Simulation summary

With DFT (r2SCAN), we obtain for a monoclinic ordered GeSe0.5Te0.5(010) slab (Cm, #8) (8.1 Å thin film) a ⟨d_NN⟩ of 2.589 Å, a film thickness t from the outermost nuclear positions of 6.247 Å and a smallest interatomic separation of 2.475 Å.

With DFT (PBEsol), we obtain for the (11-20) surface of LiPd (P-6m2) (9.6 Å film) a specific surface energy of 1.33 J/m^2.

Calculations on neutral manganese on the niobium site (Mn_Nb) in cubic ordered Ta0.5Nb0.5Mn2 (F-43m, #216) (simulation box of 24 atoms) with optB88-vdW yield a mean density of states in a window of roughly ±0.4 eV centred on E_F of 1.401 states/eV per atom, a degree of spin polarisation around E_F of -5.39 % and a highest spin magnetic moment among all atomic sites of 2.612 μ_B.

Calculations on a neutral O vacancy (next to 1 Sn) in Ba3ZrSnO7 (I4mm) (24-atom cell, from the pure elements) with DFT (PBEsol) yield an E_f of 4.63 eV.

Calculations on a film with its surfaces parallel to the (11-20) planes of PtNiAl3 (t ≈ 8 Å, outermost Al atoms replaced with Ru) with DFT (r2SCAN) yield a magnetic moment of 0.08 μ_B/atom.

Calculations on a 2D sheet of rhombohedral WSTe (R3m, #160) (layer count 3) with PBE+D3(BJ) yield a cleavage energy E_cl of 0.86 J/m^2.

With DFT (r2SCAN), we obtain for trigonal La2Pd5Au5 (P-3m1, #164) a mean density of states in a window of roughly ±0.4 eV centred on E_F of 0.392 states/eV per atom.

With DFT (PBEsol), we obtain for a tantalum-on-titanium substitution (Ta_Ti) in rutile (TiO2) (biaxial ε_∥ = -1% on (001), 12.5% Ta) (remark: doubtful) a total spin magnetic moment of the cell of 0.338 μ_B and a highest spin magnetic moment among all atomic sites of 0.042 μ_B.

Calculations on a monoclinic RuCoSi2(100) slab (P2_1, #4) (9.1 Å thin film) with DFT (PBE) yield a mean density of states in a window of roughly ±0.2 eV centred on E_F of 0.487 states/eV per atom and a highest spin magnetic moment among all atomic sites of 0.000 μ_B.

With HSE06@PBE, we obtain for a tetragonal ordered Sn0.5Si0.5O2(110) slab (I4_1/amd, #141) (4.6 Å thin film) a computed E_gap of 3.24 eV.

With DFT (r2SCAN), we obtain for an orthorhombic Fe3CoB2(110) slab (Fmm2, #42) (3.5 Å thin film) a computed E_gap of 0.00 eV.

Calculations on YSc2In3N6 (C2/m) with DFT (r2SCAN) yield a ΔE_f of -1.02 eV/atom.

With DFT (PBEsol), we obtain for trigonal TiHfNbC3 (P3m1, #156) a ΔE_f of -0.86 eV/atom.

With DFT (r2SCAN), we obtain for FeNiB2 (Amm2) a mean density of states in a window of roughly ±0.4 eV centred on E_F of 0.302 states/eV per atom, a degree of spin polarisation around E_F of 4.80 % and a highest spin magnetic moment among all atomic sites of 1.456 μ_B.

With DFT (PBEsol), we obtain for a film with its surfaces parallel to the (10-10) planes of ZrN (t ≈ 11 Å, outermost N atoms replaced with C) a ⟨d_NN⟩ of 2.254 Å, a thickness between the outermost atoms of 9.693 Å and a distance from a substituted site to the nearest host atom in the film of 2.202 Å.

With HSE06@PBE, we obtain for rock-salt LiBr (Fm-3m) a computed direct band gap of 6.291 eV. Experiment gives it a band gap of 7.6 eV (NaCl structure).